Calculated properties

MACE-MPA-0 (machine-learned potential) predicts that B6P3BiSb2 (P3m1) has a Hill shear modulus of 57.82 GPa, an E_Hill of 152.7 GPa, an elastic tensor component C11 of 209.2 GPa, an elastic tensor component C12 of 96.71 GPa, an elastic tensor component C13 of 100.7 GPa and an elastic tensor component C33 of 268.2 GPa.
optB86b-vdW predicts that CoCu (Pm-3m) has a mean density of states in a window of roughly ±0.2 eV centred on EF of 0.942 states/eV per atom, a mean carrier speed at the Fermi energy of 3.067 10⁵ m/s, a spin polarization near EF of -70.93 % and a highest spin magnetic moment among all atomic sites of 1.400 μB.
PBEsol predicts that orthorhombic beryllium silicon nitride (Pna21, orthorhombic) (uniaxially strained by -2.4% along [010]) has a longest N–neighbour distance in the first coordination sphere of 1.775 Å and a ⟨ε⊥⟩ of 0.413 %.
LDA predicts that CaTiN2 (I41/amd, tetragonal) has a calculated bandgap energy of 0.00 eV.
PET-OMat-S (machine-learned potential) predicts that NbW2Ge2Si4 (Fmm2, orthorhombic) has a K0 of 183 GPa.
HSE06+BSE predicts that NaLiGeTeO6 (R3) has an optical transition energy (median) of 9.530 eV.
HSE06 gives Rb2Cu2STe (Amm2, orthorhombic) (uniaxially strained by -3% along [010]) an a-axis length of 5.218 Å, a lattice constant b of 5.154 Å, a unit-cell edge length c of 15.49 Å, a mass density of 3.648 g/cm3, a mean nearest-neighbour distance of 2.643 Å and a shortest bond length from Te to its first coordination sphere of 2.453 Å.
PET-OMat-S (machine-learned potential) predicts that Fe7Ni (Cmmm) has a K0 of 140 GPa.
r²SCAN predicts that Mg2Mn2S3Te (R3m, rhombohedral) has a magnetization M of 1.25 μ_B/atom.
PET-OMAD-S (machine-learned potential) gives Pb2Cd2SnS5 (I4mm, tetragonal) (-1% equibiaxial strain in (110)) a strain energy per atom of 2.179 meV atom⁻¹ and a mean in-plane normal stress in the tension-positive convention of -1.526 GPa.
PET-OMat-S (machine-learned potential) predicts that SnGe4SiN8 (I-4) has an elastic tensor component C44 of 114.4 GPa, an isotropic Poisson ratio (VRH) of 0.293, a Vickers hardness predicted by an empirical model of 12.88 GPa, a polycrystalline longitudinal elastic wave velocity vl of 7.318 km/s, a vt (polycrystal) of 3.957 km/s and a Debye temperature (elastic) of 574.9 K.
r²SCAN-L gives NbCu2 (Fd-3m, cubic) (remark: doubtful: the cell isn't fully relaxed) a mean atomic volume of 13.8 Å3/atom.